r²SCAN gives Ni substituting for V in Ta4VN5 (P-6m2) (1 in 4) a density of states within about 0.4 eV of the Fermi level of 0.181 states/eV per atom, a spin polarisation near the Fermi level of 31.67 %, a net spin moment of the cell of 3.287 μB and a largest spin moment on one atom of 1.004 μB.